With HSEsol, we obtain for double perovskite Ba₂InTaO₆ a calculated band-gap energy of 5.77 eV.

With r²SCAN, we obtain for Fe₂IrNi₃B₆ (Amm2, #38) (remark: doubtful: it includes the strain energy of another functional's geometry) a ΔHf of -0.22 eV atom⁻¹.